Calculated properties

Compound	Space group	Case	Method	Result
AgTaSb2Te6	P-1	no spin	r2SCAN+rVV10	density 7.32 g/cm³; cohesive energy 3.38 eV/atom; states at Fermi level 0.26 per eV per atom
Hf2W4Co6Si	R-3m	-	r2SCAN	volume 13.2 Å³/atom
LiBeBi	P63mc	-	r2SCAN+rVV10	shear modulus 42 GPa; Young's modulus 99 GPa
Ag2RhSiSe5	P-1	-	HSE06+D3	energy of formation -0.41 eV/atom